{"compound": "ordered Cs0.5K1.5AuBi", "space_group": "Pm, #6", "method": "HSE", "calculated band gap [eV]": 1.2}
{"compound": "Hg7Se6Te", "space_group": "R3m, #160", "system": "cell parameters taken from Cd7Se6Te", "method": "GGA-PBEsol", "lowest optical phonon at the zone centre (negative if imaginary) [cm⁻¹]": 12.42}
{"compound": "TiPtGe", "space_group": "P-6m2, #187", "method": "AM05", "volume [Å³ per atom]": 15}
{"compound": "MgZrF6 (magnesium hexafluorozirconate)", "space_group": "Fm-3m, #225", "method": "HSE", "calculated band gap [eV]": 9.2}
{"compound": "Ti2Nb2C3N", "space_group": "Cmmm, #65", "method": "BEEF-vdW", "formation energy [eV per atom]": -0.9}
{"compound": "AgRhSe2", "space_group": "R3m", "method": "PET-OMAD-S (machine-learned potential)", "remark": "without LO-TO splitting", "highest zone-center phonon [cm⁻¹]": 228}
{"compound": "ordered Sn0.5Ge0.5", "space_group": "Pmma, #51", "method": "GFN1-xTB (tight binding)", "volume [Å³ per atom]": 28}
{"compound": "Ag2LaAs2", "space_group": "P-3m1, #164", "method": "HSE", "remark": "without LO-TO splitting", "highest zone-center phonon [cm⁻¹]": 170}
{"compound": "Ti4TaWAl6", "space_group": "C2/m, #12", "method": "WC", "density of states within about 0.4 eV of the Fermi level [states/eV per atom]": 0.684}
{"compound": "TiTaZnC", "space_group": "R3m", "method": "DFT-LDA", "density of states within about 0.2 eV of the Fermi level [states/eV per atom]": 0.676, "mean Fermi velocity [10⁵ m/s]": 3.038}
{"compound": "Pb2ZnS3", "space_group": "Immm, #71", "method": "MACE-MPA-0 (machine-learned potential)", "formation energy [eV per atom]": -0.5}
{"compound": "Ba2CaNbO6", "space_group": "C2/m, #12", "method": "HSE", "calculated band gap [eV]": 0.0}
{"compound": "Cu2CdGeSe3Te", "space_group": "Cm", "system": "-1% uniaxial strain along [010]", "method": "HSE", "calculated smallest direct gap [eV]": 0.808, "energy relative to the unstrained cell [meV/atom]": 0.534, "uniaxial stress, positive in tension [GPa]": -0.689}
{"compound": "NbWRu6Si4", "space_group": "I4/mmm, #139", "system": "uniaxial strain ε = +1% along [001]", "method": "HISS", "calculated band gap [eV]": 0.0}
{"compound": "AgCd2AlO4", "space_group": "I-42m, #121", "method": "r²SCAN", "lattice constant a [Å]": 5.116, "lattice constant c [Å]": 8.755, "density [g/cm³]": 6.141, "mean distance to the nearest neighbour [Å]": 1.950, "mean distance from Cd to its 4 nearest neighbours [Å]": 2.191}
{"compound": "Ti2Mo2C3", "space_group": "C2/m, #12", "system": "(001) plane strained biaxially by +2.25%, remaining dimensions unchanged", "method": "r²SCAN", "calculated band gap [eV]": 0.0}